Simulation summary

Within r2SCAN, hexagonal Cs7O [P-6m2] is found to have a permittivity at 633 nm (ε1) of -0.38 and a permittivity at 633 nm (ε2) of 0.57. Within r2SCAN, monoclinic YIr3P2 [C2/m] is found to have a permittivity at 633 nm (ε1) of 13 and a permittivity at 633 nm (ε2) of 18. Within r²SCAN+rVV10, rhombohedral PtAgBi6 [R-3] is found to have a permittivity at 633 nm (ε1) of -19 and a permittivity at 633 nm (ε2) of 22. V [P63/mmc] was studied in r2SCAN, where its permittivity at 633 nm (ε1) equals -7.9 and its permittivity at 633 nm (ε2) equals 39. Within r2SCAN, orthorhombic YMgRh [Pnma] is found to have a permittivity at 633 nm (ε1) of -2.4 and a permittivity at 633 nm (ε2) of 20. Within r2SCAN, rhombohedral Sc4RuPd2In [R-3m] is found to have a permittivity at 633 nm (ε1) of 1.8 and a permittivity at 633 nm (ε2) of 10. Within r2SCAN, cubic HoRh3C [Pm-3m] is found to have a permittivity at 633 nm (ε1) of 16 and a permittivity at 633 nm (ε2) of 21. trigonal Ti3NbAu2C2 [P3m1] was studied in r2SCAN, where its permittivity at 633 nm (ε1) equals -0.10 and its permittivity at 633 nm (ε2) equals 15. Within r2SCAN, tetragonal ordered Hf0.5Zr0.5Ru [P4/mmm] is found to have a permittivity at 633 nm (ε1) of 5.8 and a permittivity at 633 nm (ε2) of 24. tetragonal Sr2Mg4Zn3Al [P-4m2] was studied in r2SCAN, where its permittivity at 633 nm (ε1) equals -9.4 and its permittivity at 633 nm (ε2) equals 7.6. tetragonal SrAgGaGe2 [I-4m2] was studied in r2SCAN, where its permittivity at 633 nm (ε1) equals 6.8 and its permittivity at 633 nm (ε2) equals 22. hexagonal CaLaPd2Pt6B2 [P6/mmm] was studied in r2SCAN, where its permittivity at 633 nm (ε1) equals -3.6 and its permittivity at 633 nm (ε2) equals 21.